Computed values

We ran r2SCAN shifted to the HSE06 gap on Th₂N₃H (No. 156) and found that its calculated absorption threshold measured from the band-gap energy is 0.75 eV, its threshold energy for direct absorption of 10 per micrometer is 3.57 eV, its direct absorption coefficient at 589 nm is 0.00 per μm and its theoretical maximum power conversion efficiency of a 0.5 μm thick solar cell from direct absorption is 2.8 %. We ran r2SCAN shifted to the HSE06 gap on Ba₄ZnIr₂O₁₀ (No. 36) and found that its calculated absorption threshold measured from the band-gap energy is 0.20 eV, its threshold energy for direct absorption of 10 per micrometer is 1.32 eV, its direct absorption coefficient at 589 nm is 25 per μm and its theoretical maximum power conversion efficiency of a 0.5 μm thick solar cell from direct absorption is 28.1 %. We ran r2SCAN shifted to the HSE06 gap+SOC on Cs3AcU2S9 (P-3m1) and found that its calculated absorption threshold measured from the band-gap energy is 0.12 eV, its threshold energy for direct absorption of 10 per micrometer is 1.40 eV, its direct absorption coefficient at 589 nm is 15 per μm and its theoretical maximum power conversion efficiency of a 0.5 μm thick solar cell from direct absorption is 28.8 %. We ran r2SCAN+U shifted to the HSE06 gap on CaFe₃O₅ (No. 63) and found that its calculated absorption threshold measured from the band-gap energy is 0.00 eV, its threshold energy for direct absorption of 10 per micrometer is 2.10 eV, its direct absorption coefficient at 589 nm is 10 per μm and its theoretical maximum power conversion efficiency of a 0.5 μm thick solar cell from direct absorption is 19.7 %.